First-principles data

We ran r²SCAN+U on TiNb$_{2}$O$_{5}$ (space group R-3, #148) (remark: the magnetic order is undecided) and found that its largest atom-resolved magnetic moment is 0.10 μB and its magnetisation μ$_{0M}$ is 0.02 T. We ran r²SCAN+DMFT on the frontier bands at 600 K with U = 2.9 eV, paramagnetic on vanadium(IV) oxide(M) (u: 2.9, bands: r2scan, kelvin: 600) and found that its long-time local moment m$_{z}$ (frontier-band DMFT, PM phase) is 1 μB. When Al$_{3}$B$_{2}$ (space group P3, #143) is calculated with r2SCAN meta-GGA, the E$_{form}$ is 0.01 eV/atom. When Zr(HPO$_{4}$)F$_{2}$ (space group Pma2, #28) is calculated with r²SCAN+rVV10, the mass density is 3.53 g/cc and the E$_{coh}$ is 5.65 eV/atom. We ran PBEsol+DMFT at 600 K with a fixed double counting, paramagnetic on LiMnC (space group P4/nmm, #129) (double counting: fixed, bands: pbesol, kelvin: 600) and found that its gap in the paramagnetic DMFT spectral function is 0.0 eV, its m*/m$_{band}$ (DMFT) is 1.92, its DMFT electronic specific heat coefficient per formula unit is 12.5 mJ/(mol K²), its maximum persistent local magnetic moment along one axis in the paramagnetic state (DMFT) is 0.63 μB and its max. local √⟨m_z²⟩ (DMFT) is 1.95 μB. We ran r2SCAN meta-GGA on Na4TlNiO3 (space group P4/mmm) and found that its mean atomic volume is 15.3 Å³/atom. We ran r²SCAN+U on CuMn3O4 (space group C2/m) and found that its E$_{form}$ is -1.70 eV/atom. When Ag$_{3}$NiNbO$_{5}$ (space group P2/c, #13) is calculated with r²SCAN+U, the E$_{form}$ is -1.40 eV/atom. We ran r2SCAN meta-GGA on a scheelite-type calcium molybdenum oxide(101) slab and found that its surface energy σ is 0.67 J/m2. We ran r²SCAN+U on TiIrF5 (space group R-3) and found that its mass density is 5.37 g/cc and its energy above the convex hull of competing phases is 125 meV atom⁻¹. We ran r²SCAN+rVV10 on Zn2OS (space group P21) and found that its mean atomic volume is 15.7 Å³/atom. We ran r²SCAN+D4 on SeIBr (space group Pna21) and found that its rigidity modulus is 4 GPa and its tensile modulus is 12 GPa.